Simulation summary

Compound	Symmetry	Case	Method	Remark	Result	experiment
CdMnSi	#129	-	DFT (r2SCAN)	-	mean density of states in a window of roughly ±0.4 eV centred on EF 0.493 states/eV per atom; maximum site-projected spin moment 2.547 μ_B	-
AlC4W2Zr	#12	-	SevenNet-0 (machine-learned potential)	-	formation energy per atom -0.2 eV/atom	-
HfTa2SiC4	P3m1	-	DFT (PBEsol)	-	formation energy per atom 0.0 eV/atom	-
Co6PdPt	#225	-	AM05	-	mean density of states in a window of roughly ±0.2 eV centred on EF 1.161 states/eV per atom; degree of spin polarisation around EF -73.62 %; maximum site-projected spin moment 1.672 μ_B	-
NbPd12Sb2Zr	#139	under uniaxial strain of +0.8% in the [100] direction	DFT (r2SCAN)	-	mean density of states in a window of roughly ±0.4 eV centred on EF 0.460 states/eV per atom; elastic strain energy 0.356 meV atom⁻¹; tension-positive uniaxial stress 0.940 GPa	-
Al3Mo3NbTi	#25	[100]–[001] shear strain: +4.5%	SevenNet-l3i5 (machine-learned potential)	-	elastic strain energy 7.417 meV atom⁻¹; shear component of the stress tensor 3.295 GPa	-
cubic O3RbTa	-	with the lattice vectors of KTaO3	hybrid DFT (HSE06)	-	calculated band gap 3.6 eV	-
In3MnSr	#221	+2% strain along the [001] axis, no transverse cell relaxation	DFT (r2SCAN)	-	maximum site-projected spin moment 3.253 μ_B; elastic strain energy 3.993 meV atom⁻¹; tension-positive uniaxial stress 2.265 GPa	-
Ba2BiI	#123	-	PET-OMat-S (machine-learned potential)	-	bulk elastic modulus 23 GPa	-
GeH4	#19	-	rev-vdW-DF2	doubtful: two programs disagree under rev-vdW-DF2	atomic volume 14 Å³/atom	-
GaInO4Zn	#160	under biaxial strain of -3% in the (11-20) plane	DSH	-	calculated band gap 4.3 eV	unstrained GaInO4Zn (R-3m): band gap = 3.5 eV (single crystal)
LaSn	#63	[100]–[010] shear strain: +3%	hybrid DFT (HSE06)	-	mean density of states in a window of roughly ±0.2 eV centred on EF 0.589 states/eV per atom; mean Fermi speed 4.216 10⁵ m/s	-